Computed values

| crystal | space group | functional | remark | highest optical phonon frequency at Γ [cm^-1] |
|---|---|---|---|---|
| tetragonal VNi₈ | No. 139 | MACE-MPA-0 (machine-learned potential) | without LO-TO splitting | 259 |
| orthorhombic CdHg₂S₂Se | No. 36 | GGA-PBEsol | without LO-TO splitting | 281 |
| ScTaO4 | P2/m | MACE-MPA-0+D3(BJ) (machine-learned potential) | without LO-TO splitting | 699 |
| tetragonal Y₅IrZn₄ | No. 123 | SevenNet-l3i5 (machine-learned potential) | without LO-TO splitting | 186 |
| monoclinic Ba₂AgCu | No. 11 | GGA-PBEsol | without LO-TO splitting | 127 |
| tetragonal MgRu₂Ge₂ | No. 139 | GGA-PBEsol | without LO-TO splitting | 293 |
| rhombohedral ZrTi₂VN₄ | No. 166 | MACE-MPA-0 (machine-learned potential) | without LO-TO splitting | 535 |
| tetragonal PtCu₄ | No. 87 | GGA-PBEsol | without LO-TO splitting | 228 |
| HgZnSeTe | P3m1 | SevenNet-0 (machine-learned potential) | without LO-TO splitting | 167 |
| V5Ru6Si | Cmmm | GGA-PBEsol | without LO-TO splitting | 360 |
| tetragonal ScAlGe | No. 129 | GGA-PBEsol | without LO-TO splitting | 316 |
| tetragonal MgCd₄S₃Te₂ | No. 119 | PET-OMat-S+D3(BJ) (machine-learned potential) | without LO-TO splitting | 308 |
| monoclinic ScSb₅Se₆Te₃ | No. 8 | PET-OMAD-S+D3(BJ) (machine-learned potential) | without LO-TO splitting | 236 |
| BaAu3Si | R3m | GGA-PBEsol | without LO-TO splitting | 311 |
| trigonal MgYNi₂Si₂ | No. 164 | MACE-MPA-0 (machine-learned potential) | without LO-TO splitting | 334 |
| tetragonal Ir₃Co₄ | No. 139 | GGA-PBEsol | without LO-TO splitting | 271 |
| trigonal Sr₂CaO₃ | No. 164 | rigid-ion Morse (force field) | without LO-TO splitting | 506 |
| tetragonal FeCoNi | No. 123 | GGA-PBEsol | without LO-TO splitting | 301 |
| monoclinic BaLa₂SnO₆ | No. 14 | GGA-PBEsol | without LO-TO splitting | 592 |
| tetragonal TaRuO₄ | No. 109 | MACE-MPA-0 (machine-learned potential) | without LO-TO splitting | 755 |
| ScRhCuAl | F-43m | GGA-PBEsol | without LO-TO splitting | 291 |
| monoclinic Ag₆Al | No. 12 | MACE-MPA-0 (machine-learned potential) | without LO-TO splitting | 177 |
| monoclinic HfZrS₂Te₂ | No. 10 | MACE-MPA-0+D3(BJ) (machine-learned potential) | without LO-TO splitting | 278 |
| monoclinic RhAu₃Cu₄ | No. 12 | GGA-PBEsol | doubtful: it relaxed to a cell whose proportions differ from the given one's by over 8%; without LO-TO splitting | 224 |